crystal & space group & case & experiment & theory & remark & result \\
\hline
RbNaMn2P2 & P4/nmm & - & - & r2SCAN+rVV10 & - & density ρ 3.65 g/cm³; energy above the convex hull of competing phases 6 meV per atom; cohesive energy per atom 3.34 eV atom⁻¹ \\
monoclinic TaMgLaCaO$_6$ & P2$_1$ & - & - & r2SCAN+U & - & formation energy -3.50 eV atom⁻¹ \\
orthorhombic Au$_4$TiLa$_2$O$_2$ & Cmcm & - & - & r²SCAN & - & total magnetic moment per atom 0.00 Bohr magnetons per atom \\
rhombohedral OsCuO$_3$ & R$\bar{3}$c & - & - & HSE06 & - & largest local moment 1.19 μB; μ_0M_s 0.00 T \\
trigonal Si$_3$BN$_5$ & P3 & - & - & r²SCAN & - & density ρ 3.01 g/cm³; energy above the convex hull of competing phases 64 meV per atom; cohesive energy per atom 6.14 eV atom⁻¹ \\
trigonal germanium(IV) sulfide (GeS$_2$) & P3$_1$21 & (11$\bar{2}$0) face & - & r²SCAN & - & E$_{surf}$ 0.24 J m⁻² \\
monoclinic ThCoCl$_6$ & C2/c & - & - & HSE06+D3 & the magnetic order is undecided & total magnetic moment per atom 0.38 Bohr magnetons per atom \\
triclinic Ti$_3$S$_4$F & P1 & - & - & r2SCAN+rVV10 & - & density ρ 3.61 g/cm³; energy above the convex hull of competing phases 56 meV per atom; cohesive energy per atom 5.44 eV atom⁻¹; Fermi-level density of states 0.42 per eV per atom \\
rhombohedral Y2Fe17N3 & R-3m & - & - & r²SCAN & - & bulk elastic modulus 154 GPa \\
monoclinic Ti$_3$Fe$_8$O$_{18}$ & C2/m & - & - & r2SCAN+U & - & mean atomic volume 12.2 Å³ per atom \\
monoclinic Y$_4$O$_5$ & C2/m & - & - & r²SCAN & - & mean atomic volume 15.3 Å³ per atom \\
Zr2Be2SiB & P-62m & - & - & r²SCAN & - & mean atomic volume 13.2 Å³ per atom \\
orthorhombic Fe$_2$Mg$_2$Se$_5$ & Pbcm & - & - & r2SCAN+rVV10 & - & total magnetic moment per atom 0.00 Bohr magnetons per atom \\
monoclinic Ru$_2$ZrO$_7$ & P2$_1$ & - & - & r2SCAN+rVV10 & - & formation energy -1.85 eV atom⁻¹ \\
InSnBSe5 & R3m & - & - & r2SCAN+rVV10 & - & density ρ 5.62 g/cm³; energy above the convex hull of competing phases 157 meV per atom; cohesive energy per atom 3.52 eV atom⁻¹ \\
orthorhombic ZrNiSe$_5$ & Pmn2$_1$ & - & - & r2SCAN+rVV10 & - & density ρ 6.02 g/cm³; energy above the convex hull of competing phases 40 meV per atom; cohesive energy per atom 4.30 eV atom⁻¹; Fermi-level density of states 0.05 per eV per atom \\
monoclinic AlBN$_2$ & P2$_1$/c & - & - & r²SCAN & - & density ρ 2.84 g/cm³; energy above the convex hull of competing phases 161 meV per atom; cohesive energy per atom 6.18 eV atom⁻¹ \\
tetragonal Ga$_4$NiCo$_2$ & I4/mmm & - & - & r²SCAN & - & formation energy -0.22 eV atom⁻¹ \\
orthorhombic Mn$_3$TeCl$_{10}$ & Pnn2 & - & - & r2SCAN+rVV10 & the magnetic order is undecided & total magnetic moment per atom 0.36 Bohr magnetons per atom \\
ilmenite cadmium metastannate & - & - & band gap = 3.07 eV (ilmenite) & HSE06 & - & calculated band gap E$_g$ 2.79 eV \\
triclinic AlGa$_2$Mn & P$\bar{1}$ & - & - & r²SCAN & - & modulus of rigidity 50 GPa; Young modulus 123 GPa \\
tetragonal InMn & P4/mmm & - & - & r²SCAN & - & formation energy -0.03 eV atom⁻¹ \\
CsCl-type AlSc & - & - & - & r²SCAN & - & density ρ 3.12 g/cm³; cohesive energy per atom 4.28 eV atom⁻¹; Fermi-level density of states 0.36 per eV per atom \\
orthorhombic BiAg$_2$GeO$_5$ & Pbca & - & - & r2SCAN+rVV10 & - & total magnetic moment per atom 0.00 Bohr magnetons per atom \\
orthorhombic Ni$_2$CuBiO$_6$ & Ibca & - & - & r2SCAN+U+rVV10 & - & density ρ 7.31 g/cm³; energy above the convex hull of competing phases 76 meV per atom; Fermi-level density of states 0.16 per eV per atom \\
trigonal Pb$_2$AgTlTe$_2$ & P3m1 & - & - & r2SCAN+rVV10 & - & mean atomic volume 36.8 Å³ per atom \\
triclinic Ni$_4$Cu$_3$O$_7$ & P1 & - & - & r2SCAN+U & - & density ρ 6.81 g/cm³; energy above the convex hull of competing phases 69 meV per atom \\
monoclinic ClF·HF & P2$_1$/m & - & - & HSE06 & - & calculated minimum direct energy gap 4.81 eV \\
SrGa2O3S & R-3 & - & - & r2SCANh & - & formation energy -2.22 eV atom⁻¹ \\
monoclinic Be$_2$GeON$_2$ & P2$_1$ & - & - & r²SCAN & - & total magnetic moment per atom 0.00 Bohr magnetons per atom \\
TiW6O2N10 & C2/m & - & - & HSE06 & - & calculated minimum direct energy gap 0.82 eV; density ρ 11.47 g/cm³; energy above the convex hull of competing phases 100 meV per atom \\
tetragonal Ta$_5$LaN$_4$ & I$\bar{4}$m2 & - & - & r²SCAN & - & density ρ 12.58 g/cm³; energy above the convex hull of competing phases 155 meV per atom; cohesive energy per atom 7.36 eV atom⁻¹; Fermi-level density of states 0.38 per eV per atom \\